Computed values

[one-shot HSE06 on r2SCAN+rVV10 orbitals and geometries] free-standing rutile (P42/mnm) GeO2(110) slab with 6 cation layers, unpassivated slab, 2×1 in-plane supercell, 1 Hf in place of Ge per 36 Å², dopants in the second cation plane (remark: not checked against measurements): solution energy (taking up monoclinic HfO2 and giving off rutile GeO2) = 1.246 eV per Hf